Computed values

PBEsol at r2SCAN's lattice predicts that a defect pair of a missing Zn atom and Li substituting for Zn (V_Zn–Li_Zn) in ZnSe (Cs-symmetric defect, net charge -1) has a mean distance from Li to 3 Se neighbours (for the defect's Li, 64-site cell, one k-point) of 2.470 Å.